First-principles data

1. bilayer of a-HfO$_{2}$ on top of a-SiO$_{2}$, Hf atom (bonded to 5 O at 1.99 to 2.15 Å; 4.9 Å from the defect's centre; 0.8 Å into the amorphous HfO2 from the interface) at interstitial O (charge 0; 0.3 Å into the amorphous HfO2 from the interface) in a stack: PBEsol ΔSCF on HSE06 geometries (remark: atoms' shifts narrowly missed their lab check; one small model of the interface; a lower structure may be missing; the frozen core made Hf's shifts 21% too large in test molecules) Hf 4f core-level shift relative to the same atom in the defect-free structure 0.00 eV, initial-state part of the defect-induced Hf 4f BE shift (same atom, with vs. without the defect) 0.01 eV, final-state component of the Hf 4f CLS vs. the same atom in the defect-free cell -0.01 eV
2. tetragonal tungsten disilicide (I4/mmm, no. 139), bismuth diffusing by the vacancy mechanism, on Si's site, paired with a vacancy of Si: optB86b-vdW on r2SCAN geometries (remark: not checked against measurements; activation energies built on it missed their lab check) migration energy in the (001) plane 1.07 eV, upper bound on the 3D migration barrier 1.86 eV, peak energy of the highest impurity–vacancy exchange step, measured from the most strongly bound impurity–vacancy pair 0.50 eV
3. sapphire (alumina), carbon dopant on an oxygen site next to a calcium dopant on an aluminum site (CO–CaAl), charge -1, spin 1, about C1 symmetry, nucleus: Al with 5 O at 1.87 to 2.03 Å and 1 C at 1.91 Å, 1.91 Å from the atom with the most spin: DFT-HSE06 ²⁷Al C$_{Q}$ -13.4 MHz, electric field gradient asymmetry parameter 0.31, integrated spin magnetization in the atom's Voronoi volume 0.009 electrons, integrated s spin density inside the atomic PAW sphere -0.007 electrons, p-orbital spin population in the atom's PAW sphere -0.006 electrons, atomic d spin population ρ$_{d}$ (PAW sphere) 0.006 electrons
4. tetragonal molybdenum disilicide (I4/mmm, no. 139), Cl at a vacancy trap on the Si sublattice, Cl next to 5 Mo and 9 Si, including the vacancy's formation, Cl taken from HCl with release of H2, removed Si referred to the pure element: DFT-r2SCAN (remark: not checked against measurements; vacancy energies converge slowly with the cell's size in this crystal) energy of solution ΔE$_{sol}$ (ZPE not included) 4.68 eV, zero-point-corrected energy of solution ΔE$_{sol}$ 4.67 eV
5. free-standing ZrO$_{2}$ slab (parent phase: tetragonal P42/nmc, orientation: (101), cation layers: 6), indexed on a 3.6 × 3.6 × 5.2 Å cell, bare, doped with 2 Sc for Zr and 1 O vacancy per 45 Å² cell, dopants in the second cation layer: r2SCAN+rVV10 (remark: not checked against measurements; the doped film is only metastable) solution energy of Sc taking up bixbyite Sc$_{2}$O$_{3}$ and giving off monoclinic ZrO$_{2}$ 0.047 eV per Sc, vacuum-level step change ΔΔE_vac (doped minus undoped, dopant side minus opposite side) -0.92 eV
6. cubic rhodium (Fm$\bar{3}$m, no. 225), (111) cleavage through a layer of interstitial H, 31.98 H per nm² or 2 per primitive cell of the plane, neutral cell, cut between atomic planes 2.19 Å apart: DFT-r2SCAN (remark: the guests' form in the crystal is probably only metastable) change in relaxed ideal work of fracture per H atom (energy at the new surface minus that in the bulk, negative if embrittling) -0.78 eV, change in relaxed work of separation ΔW$_{sep}$/W$_{sep}$,0 relative to the pure crystal -88.0 %
7. Si–O bond cleavage in Si(OSiH$_{3}$)$_{3}$-OSiH$_{3}$ (SiO$_{2}$ cluster model) by HF$_{2}$⁻ and NH$_{4}$⁺ in aqueous solution, 3 further explicit waters, etchant at 1 mol/L, its parts already together, associative path: ωB97M-V/SMD//B3LYP-D4 (remark: this method missed its lab check) Gibbs free energy of activation ΔG‡ at 25 °C for the greatest climb from the reactants or any previously reached minimum 60.5 kJ/mol, log10 k (Eyring, per bond, k in s⁻¹, 25 °C, 1 M preassociated etchant) 2.2
8. Ca-substituted polar orthorhombic HfO$_{2}$ with Ca on 3.12% of cation sites, having compensating vacancies on 1.56% and uncompensated vacancies on 3.12% of its O sites, stress-free, one quasi-random Hf31CaO61 cell, uniform polarization reversal with oxygen crossing the cation planes, through Pbcm: DFT-r2SCAN (remark: not checked against measurements) activation barrier for ferroelectric switching 176.6 meV per formula unit, ΔE between final and initial polarization states, E$_{final}$ − E$_{initial}$, with dopants kept on their original sites 14.5 meV per formula unit, P$_{s}$ along c (ΔP/2) 67.7 μC/cm²
9. 180° ferroelectric domain wall parallel to (010) in the polar orthorhombic (Pca2_1) phase of Hf$_{0.806}$Ti$_{0.194}$O$_{2}$, with the tetragonal pattern kept and the polar layers in register, one random arrangement of 216 sites: HSE06 on r2SCAN+rVV10 geometries (remark: not checked against measurements) DW energy 168 mJ/m², average one-step migration barrier of a flat domain wall, O confined to its cation tetrahedron 35 mJ/m²
10. reaction Ni(dmap)2(g) + Si2H6(g) → Ni(s) + 2 SiH3OCH(CH2N(CH3)2)(CH3)(g), dmap: 1-dimethylamino-2-propoxide: rev-vdW-DF2 (remark: this method missed its lab check, putting depositions too far uphill) ΔE$_{rxn}$ (electronic) -2.27 eV, ΔG$_{rxn}$ (200 °C, each gas at 1 bar) -2.43 eV, ΔG$_{rxn}$ (300 °C, each gas at 1 bar) -2.47 eV, ΔG$_{rxn}$ (400 °C, each gas at 1 bar) -2.51 eV
11. bixbyite scandium oxide, Ag$_{i}$ diffusion, path: the lowest for long-range travel, charge +1: DFT-r2SCAN (remark: a rival form or path lies close; not checked against measurements) diffusion barrier at -1.5% volume change under isotropic (hydrostatic) strain 1.342 eV, diffusion barrier at +1.5% volume change under isotropic (hydrostatic) strain 1.211 eV, lowest migration barrier over all orientations under -2% biaxial strain in the (001) plane 1.307 eV, lowest migration barrier over all orientations under +2% biaxial strain in the (001) plane 1.132 eV, activation energy for migration in the most favorable orientation, uniaxially stressed along [110] to -1% strain 1.238 eV, activation energy for migration in the most favorable orientation, uniaxially stressed along [110] to +1% strain 1.222 eV
12. amorphous InGaZnO4 of low density (4.75 g/cm³), O atom (of a hydroxyl; neighbours Ga at 1.97 Å (which has 4 O), In at 2.14 Å (5 O), Zn at 2.47 Å (4 O); H at 0.981 Å; 0.98 Å from the defect) at interstitial H (charge +1; as a hydroxyl; nearest metals Ga at 2.4 Å, In at 2.7 Å, Zn at 2.9 Å, In at 2.9 Å and Zn at 3.2 Å): r2SCAN with half a core hole (remark: such values missed their lab check; a learned potential made the glass) O K-edge XANES onset shift (same atom, with defect minus without) 2.81 eV, defect-induced shift of the same atom's O K-edge absorption centroid 1.33 eV
13. SiBr$_{2}$Cl$_{2}$ adsorbed on a Si-terminated ZrSi$_{2}$(021) slab (axes c < a < b): rev-vdW-DF2 internal Cl-Si bond length of the adsorbate 2.04 Å, maximum Si-Br bond length within the adsorbate 2.22 Å
14. ZnO (P63mc) with Y on 1.39% of the Zn sites (5.9×10²⁰ cm⁻³), periodic array of neutral dopants, at the undoped r2SCAN lattice, no spin-orbit coupling: DFT-r2SCAN (remark: not checked against measurements) E$_{F}$ − E$_{C}$ (rigid-band approximation, undoped host at the same electron concentration) 0.869 eV, rigid-band DOS at E$_{F}$ of the host at the same n-type carrier concentration 1.4e+21 per eV per cm³
15. indium antimonide-I, interstitial cobalt atom (Co$_{i}$): DD-RSH-CAM (remark: an unsure finite-size correction; a lower state may be missing; spin-orbit coupling matters here, and is left out; not converged with the cell's size; less sure for a partly filled d or f shell; a charge may not be stable; this method missed its lab check) (2+/+) thermodynamic transition level above the valence band edge 0.27 eV, (2+/+) thermodynamic transition level below the conduction band edge 0.17 eV
16. Ga-Zn-O in the amorphous phase (Ga:Zn at. ratio 1:1), O atom (bonded to 2 Ga and 1 Zn at 1.81 to 2.01 Å), defect-free, quenched sample 4: DFT-r2SCAN (remark: such values missed their lab check; a learned potential made the glass; the sign means little, as η is near 1) ¹⁷O quadrupole coupling C_Q (eQV_zz/h) 4.93 MHz, quadrupolar asymmetry parameter η$_{Q}$ 0.92